Task: estimate the r2SCAN+rVV10 result for Ge2Bi2Te5 (#160).
Answer: calculated bandgap energy 0.3 eV

Q: What does rVV10 give for SnCa2GeF8 (#99)?
A: The formation energy is -3.1 eV atom⁻¹.

Q: What does LDA give for SnZrBa6O2 (#123) (ε_[001] = +1%, uniaxial)?
A: The volume is 31 Å³/atom.

Task: estimate the PBE result for AuSn4 (Ccce) (on the lattice of PdSn4).
Answer: calculated bandgap energy 0.0 eV

Task: estimate the PET-OMat-S+D3(BJ) (machine-learned potential) result for AgLuSeTe (#160).
Answer: B_0 59 GPa

Q: What does PBE give for NiCo3Si8 (#65) (biaxial ε_∥ = +1%, (010) plane)?
A: The electronic density of states near the Fermi level (within about 0.4 eV) is 0.274 states/eV per atom, the strain energy is 1.618 meV per atom and the average in-plane stress (σ_xx + σ_yy)/2 (tensile > 0) is 1.998 GPa.

Q: What does HSE06@PBE give for KLiBr2 (#123)?
A: The calculated lowest direct bandgap is 4.350 eV.

Q: What does PBE+D3(BJ) give for MoWS4 (#160) (uniaxially strained by +3% along [11-20], zero transverse strain)?
A: The average distance from each atom to its closest neighbor is 2.400 Å, the shortest bond length from S to its first coordination sphere is 2.396 Å and the distance from S to its farthest first-shell neighbor is 2.424 Å.